- Ge1 Pb1 Si1 Sn1 (Pmm2, orthorhombic): PET-OMAD-S (machine-learned potential) ΔE_mix vs. Pmm2 Si₂GeSn and Pmm2 Pb₂GeSn 83.56 meV atom⁻¹